Simulation summary

Crystal & Symmetry & Theory & Magnetization M [Bohr magnetons per atom] \\
\hline
InAl$_3$Sb$_4$ & P3m1 & r2SCAN+rVV10 & 0.00 \\